Computed values

At the DFT-r2SCAN level, Sc2Zr2C2NHF (0001) (R3m) shows a surface energy of 0.20 J/m².
According to DFT-r2SCAN, SrCu2Si (Cmcm) has a density of 5.30 g/cm³, an energy above competing phases of 81 meV/atom, a cohesive energy of 3.80 eV/atom and a states at Fermi level of 0.46 per eV per atom.
According to DFT-r2SCAN, MgSc2Se4 (Imma) has a bulk modulus of 56 GPa.
At the DFT-r2SCAN level, P2O5 (phosphorus pentoxide) (P4_12_12) shows a formation energy of -2.09 eV per atom. In the lab, P2O5 (hexagonal, R3c) shows a formation enthalpy of -2.2091 eV/atom (single crystal, 298.15 K, relative to white phosphorus).
According to DFT-r2SCAN, Ti3O4 (Cmmm) has a bulk modulus of 194 GPa.
At the DFT-HSE06 level, BeGeAs2 (Pca2_1) shows a formation energy of -0.24 eV per atom.
According to DFT-r2SCAN, Ca2Pt(OH)2S2 (C2/m) has a volume of 16.2 Å³ per atom.
According to DFT-r2SCAN, In7GaGe7O24(CO4) (P1) has a volume of 12.4 Å³ per atom.